| compound | space group | functional | result |
|---|---|---|---|
| La2AgAl4Si3 | P-4m2 | r²SCAN | average QTAIM charge of La 1.34 e; average QTAIM charge of Ag -1.30 e; average QTAIM charge of Al 1.31 e; average QTAIM charge of Si -2.21 e |
| tetragonal Y2Au4Ga3Al | P-4m2 | r²SCAN | average QTAIM charge of Y 1.80 e; average QTAIM charge of Au -1.54 e; average QTAIM charge of Ga 0.28 e; average QTAIM charge of Al 1.72 e |
| Yb5Sn3 | I4/mcm | r²SCAN | average QTAIM charge of Yb 1.18 e; average QTAIM charge of Sn -1.96 e |
| NiAs-type TiAs | P63/mmc | r²SCAN | average QTAIM charge of Ti 1.44 e; average QTAIM charge of As -1.44 e |